BaCuAgO2 (#15) / MS2 (remark: doubtful: it includes the strain energy of another functional's geometry) / alloy formation enthalpy from the I41/amd parent compounds BaCu2O2 and BaAg2O2 -10.26 meV per atom